| Compound | Space group | Case | Theory | Result |
|---|---|---|---|---|
| Nb₅Ni | Cmmm | at p = 5 GPa | r2SCAN+rVV10 | density of states within about 0.2 eV of the Fermi level 0.905 states/eV per atom |
| TaNi4 | I4/m | - | PBEsol | density of states within about 0.2 eV of the Fermi level 1.190 states/eV per atom; shear modulus (Hill average) 84.40 GPa; Young's modulus (Hill average) 226.7 GPa; elastic constant C11 332.2 GPa; elastic constant C12 180.7 GPa; elastic constant C13 207.8 GPa |
| TaSi₂ (tantalum disilicide) | Cmcm | - | MS-PBEl | density of states within about 0.2 eV of the Fermi level 0.397 states/eV per atom |
| β-MoB2 | R-3m | at 2.5 GPa | r2SCAN | density of states within about 0.2 eV of the Fermi level 0.296 states/eV per atom |
| Cs₂AuCdI | P4/nmm | at p = 2 GPa | HSEsol+SOC | density of states within about 0.2 eV of the Fermi level 0.238 states/eV per atom |
| Y2InC | R-3m | - | HSE06 | density of states within about 0.2 eV of the Fermi level 0.418 states/eV per atom; mean Fermi velocity 3.982 10⁵ m/s |
| MoAl₂ | P2/m | - | HSE03 | density of states within about 0.2 eV of the Fermi level 0.587 states/eV per atom |
| Ru2Rh | P-6m2 | - | PBEsol+SOC | density of states within about 0.2 eV of the Fermi level 0.958 states/eV per atom |